Computed values

r2SCAN+rVV10//rev-vdW-DF2 predicts that the step in which adsorbed Rh(CH₂CHCH₂)₂ and adsorbed O react to give adsorbed Rh(CH₂CHCH₂)(CH₂CHCH) and adsorbed OH on Rh(100) (remark: this method puts whole depositions too far uphill) has a reaction energy (each species adsorbed separately) of -0.18 eV.
r2SCAN+rVV10//rev-vdW-DF2 gives the reaction Ir(C2H4)2(Cp)* → Ir(C2H4)(Cp)* + C2H4* on Ir(100) (remark: this method puts whole depositions too far uphill; an adsorbate's ring lies on the surface, and has nearly left its metal) a reaction energy (each species adsorbed separately) of -3.91 eV.